Calculated properties

amorphous InGaZnO4 of low density (4.75 g/cm³), O atom (bonded to 2 In and 1 Zn; 2.93 Å from the defect) at interstitial H (charge +1; as a hydroxyl; nearest metals In at 2.5 Å, In at 2.5 Å, Zn at 2.6 Å, In at 2.7 Å and In at 2.7 Å) by DFT (r2SCAN) (remark: not checked against measurements; a learned potential made the glass; without the cell's charged background, about 0.2 eV higher per unit of positive charge; with the core hole its sign may differ) → initial-state chemical shift of the O 1s binding energy from its mean in the defect-free film 0.27 eV, ΔEB(O 1s, initial state) with respect to the same site in the defect-free cell 0.46 eV